Computed values

## BaZn2Si2 in I4/mmm, no. 139
DFT-r2SCAN results
α_sol (flat surface): 49 %
−Re(ε)/Im(ε) at a wavelength of 633 nm: 0.00
reflectance at 633 nm: 50 %
daylight transmittance at a film thickness of 10 nm: 20 %
variation of reflectance R with polarisation at 633 nm: 6 points
intermediate principal plasma energy normalized to the largest: 1

## CsRbPtC2 in P-3m1, no. 164
r2SCAN+rVV10 results
V/N: 27.2 Å³/atom